First-principles data

We ran hybrid DFT (HSE06) on TiAu₃ (space group Pm3̄m) and found that its formation energy is -0.14 eV per atom.

When SrPd₂SnP (space group I4mm) is calculated with DFT (LDA), the density of states within about 0.2 eV of the Fermi energy is 0.452 states/eV per atom.

We ran TASK on SrCu₂SiTe₄ (space group I222) (remark: doubtful: the gap is so narrow that the bands may be inverted) and found that its hole effective mass (harmonic mean over directions) is 0.343 m_0.

When CsLaS₂ (space group R3̄m) ((112̄0) in-plane biaxial strain of +1.6%, no out-of-plane cell relaxation) is calculated with DFT (PBEsol) (remark: doubtful), the hole effective mass (harmonic mean over directions) is 0.828 m_0.

We ran MVS on InGaAlTe₃ (space group Cm) (+2.4% isotropic strain within the (001) plane) and found that its theoretical smallest direct gap is 2.082 eV.

When Hf3TiO8 (space group R-3m) is calculated with WC, the hole effective mass (harmonic mean over directions) is 0.740 m_0.

We ran hybrid DFT (HSE06) on CaPdBN (space group P4/nmm) and found that its formation energy is -1.00 eV per atom.

When C₃H₆MoN₂O₆ (space group P2₁/m) is calculated with GW (G0W0@r2SCAN), the theoretical electronic band gap is 5.50 eV.

We ran DFT (r2SCAN) on P3Cl14Br (space group I4/m) (remark: doubtful) and found that its hole effective mass (harmonic mean over directions) is 8.645 m_0.

When ordered SnZrSe₃.₅Te₀.₅ (space group Pm) is calculated with r2SCAN+D3(BJ), the mean atomic volume is 27.1 Å³/atom.

When RbTiBr₃ (space group P6₃/mmc) (-1.6% isotropic strain within the (112̄0) plane) is calculated with DFT (LDA), the net spin moment is 0.24 μB per atom.

We ran r2SCAN+rVV10 on Sn₂Te₃ (space group R3̄m) and found that its density of states within about 0.2 eV of the Fermi energy is 0.483 states/eV per atom.

When K2MnGeF6 (space group R-3) (spins 120° spiral) is calculated with AM05, the net spin moment is 0.00 μB per atom.

When YBrClI (space group P-1) (+1% uniaxial strain along [010], other dimensions held) is calculated with MS1, the theoretical smallest direct gap is 3.196 eV.

We ran DFT (r2SCAN) on Cu₂HgGeSeS₂Te (space group Cm) and found that its average distance from the Ge site to its 4 nearest neighbors is 2.386 Å.

We ran vdW-DF3-opt2 on ordered Ge₀.₅Si₂.₅N₄ (space group I4̄) and found that its mean atomic volume is 10.0 Å³/atom.

When SrY₂Se₄ (space group P2/m) is calculated with DFT (r2SCAN), the formation energy is -2.26 eV per atom.

When Co₂FeSi (space group P4₂/mmc) is calculated with optB88-vdW, the net spin moment is 1.18 μB per atom. When Co2FeSi (full Heusler, Fm-3m) is measured, the saturation moment per atom is 1.48 μB.

When Li2MnCl4 (space group I-4) (spins 120° spiral) is calculated with hybrid DFT (HSE06), the net spin moment is 0.00 μB per atom.

We ran DFT (r2SCAN) on InB₃NP₃ (space group Pm) (fixed GaB₃NP₃ cell) and found that its mean distance to the closest neighbouring atom is 1.839 Å and its In-site bond distance averaged over the first neighbor shell is 2.042 Å.

When Rh₃Sn₄ (space group R3̄m) is calculated with DFT (PBEsol), the mean atomic volume is 18.6 Å³/atom.

When VCd₃ (space group Pm3̄m) (-1% [110] uniaxial strain) is calculated with BEEF-vdW (remark: not the ground state), the density of states within about 0.2 eV of the Fermi energy is 0.808 states/eV per atom, the average Fermi velocity is 4.077 10⁵ m/s, the spin polarization around the Fermi energy is 28.69 %, the largest atomic spin magnetic moment is 2.651 μB, the strain-induced change in total energy is 0.411 meV atom⁻¹ and the applied uniaxial stress (σ > 0 for tension) is -0.649 GPa.

When UBi₂O₆ (space group P3̄m1) is calculated with DFT (PBEsol), the CBM effective mass is 4.15 m_0.

We ran SevenNet-l3i5 (machine-learned potential) on Cs₃KRb₂Se₆ (space group Imm2) and found that its mean atomic volume is 45.7 Å³/atom.